PtSnSSe₃ (P3m1), substitutional Sb impurity at the Se site (Sb_Se) (site 1 of 3), 1 in 12 by LDA -> density of states within about 0.4 eV of the Fermi energy 0.289 states/eV per atom
TiHfCl₈ (P2), neutral missing Cl atom (v_Cl) (site 3 of 4), 30-atom cell by PBE+D3(BJ) -> average outward relaxation of the first-neighbor shell around the defect 0.417 Å, maximum displacement of a host atom from its unrelaxed position 0.474 Å
ZnMgSiO₄ (Imma) by PBEsol -> cell parameter a 5.629 Å, unit-cell parameter b 5.759 Å, unit cell dimension c 8.518 Å
Si2COS (Cc) by MACE-MPA-0 (machine-learned potential) -> Debye temperature derived from elastic moduli 534.6 K
SnSiS₂Se₂ (Pm), 2D sheet, 2 layers by revPBE+D3(BJ) (remark: doubtful) -> valence band maximum below the vacuum level 5.36 eV
ZrSeS₂ (Pm) by r²SCAN+rVV10 (remark: doubtful) -> average electron effective mass 0.73 m_e
Ca₂NBr(112̄0) slab (R3̄m), 5.5 Å film by PBEsol -> surface energy 0.96 J m-2
MoW₄(0001) slab (R3̄m), 9.1 Å film by AM05 -> workfunction 3.74 eV